monoclinic hafnium(IV) oxide (P2$_{1}$/c, monoclinic), defect pair of an O vacancy and Nb incorporated on the Hf sublattice, on the O site with 4 Hf neighbours at a mean 2.20 Å, net spin 0 μB at charge +1 and 1 μB at charge 0 / HSE06 + one-dimensional multiphonon theory (remark: other routes probably dominate; such values missed their lab check badly, and real capture can be far faster) / direct multiphonon capture cross-section at 300 K (electron capture at charge +1) 2.3e-16 cm² / direct multiphonon capture cross-section at 150 K (electron capture at charge +1) 1.6e-16 cm² / direct multiphonon capture cross-section at 450 K (electron capture at charge +1) 4.7e-16 cm² / direct multiphonon capture coefficient at 300 K (electron capture at charge +1) 2.1e-09 cm³/s / activation energy of the capture cross-section near 300 K (electron capture at charge +1) 0.04 eV